Task: estimate the HSE result for As1 K4 Li2 Sb1 [#38].
Answer: formation energy per atom -0.53 eV per atom